Q: What does PBE give for monoclinic ordered Pb3Sn2Se0.5S1.5Te3 (C2) (remark: doubtful: it includes the strain energy of another functional's geometry)?
A: The ΔE_mix vs. Imm2 Pb3Sn2Se2Te3 and Imm2 Pb3Sn2S2Te3 is 0.535 meV per atom.

Task: estimate the HSE06 result for monoclinic ordered Pb3Sn2Se1.5S0.5Te3 (C2) (remark: doubtful: it includes the strain energy of another functional's geometry).
Answer: ΔE_mix vs. Imm2 Pb3Sn2Se2Te3 and Imm2 Pb3Sn2S2Te3 0.355 meV per atom